Simulation summary

The (11-20) surface of Rb2KAs in P63/mmc (14.6 Å film) was studied in r2SCAN+SOC (remark: doubtful: it includes the strain energy of another functional's geometry), where its E$_{surf}$ equals 0.28 J/m2.